First-principles data

Fe₃Sn, slab cut parallel to the (101̄0) plane, about 9 Å thick, with lead in place of the outermost tin
functional: r²SCAN
work function φ: 4.35 eV

In5Te2Se2S (R3m), (11-20) surface, 8.3 Å film
functional: HSE06
work function φ: 4.39 eV

Ni₃GeSe₄(100) slab (I4̄2m), film 13.4 angstroms in thickness
functional: SG4
work function φ: 4.63 eV

IrRhZnSi (F-43m), (110) surface, 6.3 Å film
functional: HSE06
work function φ: 4.90 eV

Zr₄TiIn₅(110) slab (P4/mmm), film 6.5 angstroms in thickness
functional: BEEF-vdW
work function φ: 4.06 eV

RhSn4 (Ccce), (110) surface, 8.3 Å film
functional: LDA
work function φ: 4.48 eV

Au2Sn2Sb (Cmc21), (010) surface, 6.3 Å film
functional: PBEsol
work function φ: 4.43 eV

Lu₂Pt(010) slab (Pnma), film 4.6 angstroms in thickness
functional: PBEsol
work function φ: 2.90 eV